First-principles data

uncovered (111) face of rhodium, surface Rh atom (bonded to 2 H and 9 Rh; 0.1 Å above the adsorbate-free surface's top heavy atom) beside the adsorbed product of the step SiH3* → SiH2* + H* (earlier: SiH4 dissociates at its bond to H), coverage 1.01 per nm²; r²SCAN ΔSCF on r²SCAN+rVV10 geometries (remark: its lab check passed, but had no case like this; two H had left the Si atom beforehand, which the equation doesn't show; the product may have lower forms); Rh 3d5/2 core-electron binding energy (CEBE) from EF on a scale anchored to one measured line 306.87 eV; Rh 3d5/2 core-level shift with respect to the substrate line -0.35 eV; initial-state contribution to the Rh 3d5/2 core-level shift relative to the substrate peak -0.43 eV; final-state component of the Rh 3d5/2 CLS (referenced to the substrate line) 0.08 eV
a single Ru adatom at an A step (with a square microfacet) of Ni(111); transition-state theory on r²SCAN+rVV10 with RPBE's prefactor (remark: this method missed its lab check on barriers; only a scale, as the barrier is under 3 kT); intralayer hop rate per path on the terrace, 25 °C 2.2e+11 s⁻¹; intralayer hop rate per path on the terrace, 100 °C 3.4e+11 s⁻¹; intralayer hop rate per path on the terrace, 250 °C 5.8e+11 s⁻¹; intralayer hop rate per path on the terrace, 400 °C 7.7e+11 s⁻¹